| formula | space group | system | functional | remark | result |
|---|---|---|---|---|---|
| Ne (neon) | Im-3m, no. 229 | +2% biaxial strain in the (001) plane | TASK | doubtful | harmonic average of the effective mass of holes over crystal directions 6.988 m_0 |
| Nb$_{2}$Rh$_{2}$AlSb | I-42d, no. 122 | - | MS0 | - | harmonic average of the effective mass of holes over crystal directions 0.328 m_0 |
| Ba$_{2}$MgBi$_{2}$ | Cmc2$_{1}$, no. 36 | -0.8% uniaxial strain along [010] | DFT (r2SCAN) | - | harmonic average of the effective mass of holes over crystal directions 0.261 m_0; energy difference ΔE with respect to the unstrained lattice 0.324 meV atom⁻¹; σ$_{uniaxial}$ (tensile > 0) -0.271 GPa |
| RbIn$_{2}$GaI$_{4}$ | P2/m, no. 10 | - | DFT-PBEsol | doubtful | harmonic average of the effective mass of holes over crystal directions 0.266 m_0 |
| C12H14Cl2P2O8 | P-1 | - | r2SCAN+D3(BJ) | doubtful | harmonic average of the effective mass of holes over crystal directions 3.218 m_0 |
| C16H8N2 | P-1 | at 3 GPa | r2SCAN+D3(BJ) | - | harmonic average of the effective mass of holes over crystal directions 1.837 m_0 |
| C$_{4}$H$_{8}$N$_{2}$O$_{2}$Se | P-1, no. 2 | +1% biaxial strain in the (010) plane | r2SCAN+D3(BJ) | doubtful | harmonic average of the effective mass of holes over crystal directions 3.883 m_0 |
| Ca$_{2}$NCl (calcium nitride chloride) | R-3m, no. 166 | +1.5% shear strain between [1-100] and [11-20] | DFT-PBEsol | doubtful | harmonic average of the effective mass of holes over crystal directions 2.239 m_0 |
| HgV$_{2}$O$_{6}$ (mercury(II) metavanadate) | Amm2, no. 38 | - | DFT (r2SCAN) | doubtful | harmonic average of the effective mass of holes over crystal directions 2.232 m_0 |
| C$_{16}$H$_{10}$ZnN$_{4}$O$_{2}$ | P-1, no. 2 | -2.4% uniaxial strain along [100] | r2SCAN+D3(BJ) | doubtful: the cell isn't fully relaxed | harmonic average of the effective mass of holes over crystal directions 2.186 m_0; energy difference ΔE with respect to the unstrained lattice 0.038 meV atom⁻¹; σ$_{uniaxial}$ (tensile > 0) -0.105 GPa |
| BiOF (bismuth oxyfluoride) | P3m1, no. 156 | - | PBEsol+D3(BJ) | - | harmonic average of the effective mass of holes over crystal directions 1.496 m_0 |
| AsTlF$_{6}$ | R-3, no. 148 | - | DFT-PBEsol | - | harmonic average of the effective mass of holes over crystal directions 1.161 m_0 |